DFT results

θ-TaN (P-6m2), Mo on Ta's site / DFT-PBEsol (remark: a doubtful electronic state; not checked against measurements) / ΔE$_{f}$ at a hydrostatic volume change ΔV/V$_{0}$ = -1.5%: -60 meV / ΔE$_{f}$ at a hydrostatic volume change ΔV/V$_{0}$ = +1.5%: 57 meV / change in defect formation energy at -2% biaxial strain in the (001) plane: -106 meV / change in defect formation energy at +2% biaxial strain in the (001) plane: 79 meV / ΔE$_{f}$ at -1% strain under uniaxial stress along [100]: -14 meV / ΔE$_{f}$ at +1% strain under uniaxial stress along [100]: 20 meV
gas-phase electron-impact dissociative ionization W(CO)$_{3}$(N$_{2}$) + e⁻ → N$_{2}$⁺ + W(CO)$_{3}$ + 2e⁻ / PBE0-D3(BJ)//ωB97X-D3(BJ) (remark: not checked against measurements) / thermodynamic threshold (T = 0 K): 16.87 eV
amorphous InGaZnO4 (cooled at 3 K/ps), In atom (neighbours O at 2.06, 2.06, 2.15, 2.20 and 2.26 Å; nearest metal Ga at 3.17 Å; 2.33 Å from the defect) at an O vacancy (charge +2; the missing O was bonded to 3 In; nearest metals In at 1.9 Å, In at 2.3 Å, In at 2.3 Å, Ga at 3.0 Å and Ga at 3.5 Å) / DFT-r2SCAN (remark: not checked against measurements; a learned potential made the glass; without the cell's charged background, about 0.2 eV higher per unit of positive charge; with the core hole its sign may differ) / In 1s XPS binding energy shift (initial-state approximation) referenced to the mean of all In sites in the defect-free film: 0.15 eV / change in the atom's initial-state In 1s binding energy on introducing the defect: 0.59 eV
gaseous NiI⁻, triplet, anion of: nickel monoiodide / ωB97X-D3(BJ) (remark: a ground state's spin is unsure) / Ni partial atomic charge (Hirshfeld): -0.46 e / I partial atomic charge (Hirshfeld): -0.54 e / Hirshfeld spin population ρ$_{spin}$(Ni): 1.91 / Hirshfeld spin population ρ$_{spin}$(I): 0.10
C solute atom in the [001]-tilt Σ5 (310) symmetric grain boundary of bcc Mo, area per solute atom of 0.78 nm² / DFT-r2SCAN (remark: only its sign was checked against measurements) / ΔW$_{sep}$ per solute atom (Rice-Wang), solute at the most stable site of either fracture surface, negative for embrittlement: -0.26 eV / solute-induced change in work of separation, with the solute at its most stable site on either fracture surface: -0.05 J/m²
C-type Y$_{2}$O$_{3}$, Pb dopant on an Y site, Wyckoff 8a site, 6-fold coordinated by O, mean neighbour distance 2.28 Å / DD-RSH-CAM (remark: spin-orbit coupling matters here, and is left out; the host's gap may be too wide; this method missed its lab check) / transition level ε(-/+) measured from the VBM: 3.70 eV / transition level ε(-/+) measured down from the CBM: 3.38 eV
gas-phase dissociative ionization e⁻ + GeMeF → GeMe⁺ + F + 2 e⁻ / B2GP-PLYP-D3(BJ)//ωB97X-D3(BJ) (remark: not checked against measurements) / thermodynamic threshold (T = 0 K): 12.39 eV
amorphous In-Ga-Zn oxide (In:Ga:Zn = 1:3:2), Ga atom (bonded to 4 O; 3.50 Å from the defect) at an O vacancy holding two H (charge 0; as two H on metals; the missing O was bonded to 1 Ga and 3 Zn; nearest metals Ga at 1.8 Å, Zn at 2.0 Å, Zn at 2.2 Å, Zn at 2.2 Å and Ga at 3.0 Å) / LAK on r2SCAN geometries (remark: such values missed their lab check; a learned potential made the glass) / NQCC C_Q for Ga-71: -14.0 MHz
aqueous [Zr(O2)(H2O)6]²⁺, distorted dodecahedral, singlet, ligand bound by 2 O; ligand, in any protonation state: peroxide / B3LYP-D4/C-PCM with no outer waters / Zr–ligand bond length (O donor): 2.008 angstrom / shortest bond distance between zirconium and an aqua ligand: 2.253 angstrom / d$_{max}$(Zr–OH2): 2.313 angstrom
NH2 adsorbed on Ir(111) / rev-vdW-DF2 / q$_{Bader}$(ads): -0.20 e / ΔΦ upon adsorption (1 adsorbate per 1.03 nm²): -0.59 eV / largest harmonic frequency of the adsorbed species: 3424 cm⁻¹
dissociative electron attachment to gas-phase TiFCl yielding F⁻ and TiCl / CCSD(T)//ωB97X-D3(BJ) (remark: not checked against measurements) / thermodynamic threshold (T = 0 K): 3.21 eV
the gas-phase ligand exchange SiH2Cl2 + AlH3 → SiH3Cl + AlH2Cl / r2SCAN-D4//ωB97X-D3(BJ) (remark: not checked against measurements) / Δ$_{r}$H(298 K): -71.3 kJ mol⁻¹